Simulation summary

Within r2SCAN and HSE06, ZrCuSiAs-type LaMnAsO [P4/nmm] is found to have a largest ω_LO among the polar modes of 531 cm⁻¹.

zinc-blende cadmium monosulfide was studied in r²SCAN, where its largest ω_LO among the polar modes equals 293 cm⁻¹. Measurements on it find a zone-centre LO phonon of 305 cm⁻¹ (zincblende, approximate).

Within r²SCAN, hexagonal neodymium(III) phosphate is found to have a largest ω_LO among the polar modes of 1156 cm⁻¹.

Within r2SCAN+U and HSE06, CrGeNbO6 [P42nm] is found to have a largest ω_LO among the polar modes of 823 cm⁻¹.

Within r2SCAN and r2SCAN+rVV10, tin(II) sulfate (SnSO₄) [Pnma, no. 62] is found to have a largest ω_LO among the polar modes of 1245 cm⁻¹.

Within PBEsol+U, CaCrF₆ [R3̄, no. 148] is found to have a largest ω_LO among the polar modes of 693 cm⁻¹.

AlVMoO₆ [P4₂nm, no. 102] was studied in r2SCAN+U and HSE06, where its largest ω_LO among the polar modes equals 864 cm⁻¹.

Within PBEsol+U, AuCrS₂ [R3̄m, no. 166] is found to have a largest ω_LO among the polar modes of 435 cm⁻¹.